Calculated properties

Within r²SCAN+SOC, the (001) surface of LaPdSn in Pnma (15.8 Å film) is found to have a work function of 3.00 eV.
Within DFT-r2SCAN, tetragonal NbIr₈ in I4/mmm is found to have a unit-cell parameter a of 8.214 Å and a c-axis lattice parameter of 3.873 Å.